Computed values

According to r²SCAN, CdZn₂BiSb (cadmium zinc bismuth antimonide) (P3̄m1, trigonal) ((0001) plane strained biaxially by -1.5%) has a density of states within about 0.2 eV of the Fermi level of 0.297 states/eV per atom, an energy relative to the unstrained cell of 3.743 meV/atom and a mean in-plane stress, positive in tension of -1.526 GPa. According to HSE06, intermetallic FeCo₄Pt (P6/mmm, hexagonal) has a net moment of 1.87 μB per atom.